Simulation summary

With r²SCAN, we obtain for the (100) surface of Rb2PbO3 (Cmc21) a surface energy of 0.39 J/m2.